rhombohedral Ge3Si (No. 160)
functional: PBEsol
elastic stiffness coefficient c33: 161.0 GPa
elastic stiffness coefficient c44: 47.67 GPa
Voigt-Reuss-Hill Poisson ratio ν_VRH: 0.212
hardness (Vickers, empirical estimate): 8.016 GPa
longitudinal sound velocity vl (polycrystalline): 5.593 km s⁻¹
isotropic aggregate VS: 3.382 km s⁻¹

hexagonal W5MoN6 (No. 187)
functional: PBEsol
elastic stiffness coefficient c33: 736.4 GPa
elastic stiffness coefficient c44: 121.0 GPa
Voigt-Reuss-Hill Poisson ratio ν_VRH: 0.306
longitudinal sound velocity vl (polycrystalline): 6.458 km s⁻¹
isotropic aggregate VS: 3.413 km s⁻¹
θD from elastic constants: 526.6 K

tetragonal Ru3HgSiGe (No. 139)
functional: PBEsol
elastic stiffness coefficient c33: 297.0 GPa
elastic stiffness coefficient c44: 67.89 GPa
Voigt-Reuss-Hill Poisson ratio ν_VRH: 0.335
longitudinal sound velocity vl (polycrystalline): 5.193 km s⁻¹
isotropic aggregate VS: 2.590 km s⁻¹
θD from elastic constants: 358.1 K

KSrBiBr6 (P312)
functional: HSE06
elastic stiffness coefficient c33: 9.71 GPa
elastic stiffness coefficient c44: 4.16 GPa
Voigt-Reuss-Hill Poisson ratio ν_VRH: 0.322
longitudinal sound velocity vl (polycrystalline): 2.082 km s⁻¹
isotropic aggregate VS: 1.066 km s⁻¹
θD from elastic constants: 103.3 K

tetragonal SrMg2Sn2 (No. 139)
functional: PBEsol
elastic stiffness coefficient c33: 74.46 GPa
elastic stiffness coefficient c44: 10.62 GPa
isotropically averaged Drude plasma energy: 3.182 eV
intraband plasma frequency ωp (E ∥ ab): 3.229 eV
unscreened plasma frequency along c: 3.087 eV
⟨ρλ⟩ (orientational average): 27.09 10⁻¹⁶ Ω m²

tetragonal In2PtAg (No. 123)
functional: PBEsol
elastic stiffness coefficient c33: 132.1 GPa
elastic stiffness coefficient c44: 20.85 GPa
isotropically averaged Drude plasma energy: 7.026 eV
intraband plasma frequency ωp (E ∥ ab): 6.949 eV
unscreened plasma frequency along c: 7.178 eV
⟨ρλ⟩ (orientational average): 11.78 10⁻¹⁶ Ω m²

tetragonal Ir2PdZn4 (No. 139)
functional: PBEsol
elastic stiffness coefficient c33: 255.1 GPa
elastic stiffness coefficient c44: 104.0 GPa
Voigt-Reuss-Hill Poisson ratio ν_VRH: 0.313
longitudinal sound velocity vl (polycrystalline): 4.775 km s⁻¹
isotropic aggregate VS: 2.493 km s⁻¹
θD from elastic constants: 337.9 K

tetragonal Li3AsO4 (No. 121)
functional: GAM
elastic stiffness coefficient c33: 88.98 GPa
elastic stiffness coefficient c44: 56.08 GPa
Voigt-Reuss-Hill Poisson ratio ν_VRH: 0.250
longitudinal sound velocity vl (polycrystalline): 6.111 km s⁻¹
isotropic aggregate VS: 3.530 km s⁻¹
θD from elastic constants: 524.9 K

tetragonal Sn2CuIn (No. 123)
functional: PBEsol
elastic stiffness coefficient c33: 63.80 GPa
elastic stiffness coefficient c44: 11.42 GPa
isotropically averaged Drude plasma energy: 9.205 eV
intraband plasma frequency ωp (E ∥ ab): 9.272 eV
unscreened plasma frequency along c: 9.070 eV
⟨ρλ⟩ (orientational average): 7.754 10⁻¹⁶ Ω m²

tetragonal SrAlPt2Sn (No. 119)
functional: PBEsol
elastic stiffness coefficient c33: 148.0 GPa
elastic stiffness coefficient c44: 34.21 GPa
isotropically averaged Drude plasma energy: 5.515 eV
intraband plasma frequency ωp (E ∥ ab): 6.046 eV
unscreened plasma frequency along c: 4.261 eV
⟨ρλ⟩ (orientational average): 11.85 10⁻¹⁶ Ω m²

rhombohedral Zr2Co3Al (No. 166)
functional: HSE06
elastic stiffness coefficient c33: 329.3 GPa
elastic stiffness coefficient c44: 42.38 GPa
Voigt-Reuss-Hill Poisson ratio ν_VRH: 0.305
longitudinal sound velocity vl (polycrystalline): 5.862 km s⁻¹
isotropic aggregate VS: 3.106 km s⁻¹
θD from elastic constants: 427.8 K

tetragonal NbNi2Si2 (No. 139)
functional: PBEsol
elastic stiffness coefficient c33: 334.9 GPa
elastic stiffness coefficient c44: 91.56 GPa
Voigt-Reuss-Hill Poisson ratio ν_VRH: 0.316
longitudinal sound velocity vl (polycrystalline): 6.833 km s⁻¹
isotropic aggregate VS: 3.545 km s⁻¹
θD from elastic constants: 506.8 K

TaTi2Mo5 (I4/mmm)
functional: PBEsol
elastic stiffness coefficient c33: 351.6 GPa
elastic stiffness coefficient c44: 40.98 GPa
Voigt-Reuss-Hill Poisson ratio ν_VRH: 0.383
longitudinal sound velocity vl (polycrystalline): 5.472 km s⁻¹
isotropic aggregate VS: 2.386 km s⁻¹
θD from elastic constants: 321.6 K

trigonal Sc3VP4 (No. 156)
functional: HSE06
elastic stiffness coefficient c33: 232.6 GPa
elastic stiffness coefficient c44: 99.10 GPa
Voigt-Reuss-Hill Poisson ratio ν_VRH: 0.219
longitudinal sound velocity vl (polycrystalline): 7.746 km s⁻¹
isotropic aggregate VS: 4.645 km s⁻¹
θD from elastic constants: 591.0 K

NaInSiO4 (I-4)
functional: PBEsol
elastic stiffness coefficient c33: 59.15 GPa
elastic stiffness coefficient c44: 27.97 GPa
Voigt-Reuss-Hill Poisson ratio ν_VRH: 0.314
longitudinal sound velocity vl (polycrystalline): 4.470 km s⁻¹
isotropic aggregate VS: 2.325 km s⁻¹
θD from elastic constants: 312.8 K

tetragonal LuRuIn5 (No. 123)
functional: HSE06
elastic stiffness coefficient c33: 123.5 GPa
elastic stiffness coefficient c44: 46.46 GPa
Voigt-Reuss-Hill Poisson ratio ν_VRH: 0.277
longitudinal sound velocity vl (polycrystalline): 3.913 km s⁻¹
isotropic aggregate VS: 2.174 km s⁻¹
θD from elastic constants: 255.4 K